Simulation summary

Within PBEsol, NbMnC (space group #119) is found to have an E_f of -0.1 eV atom⁻¹.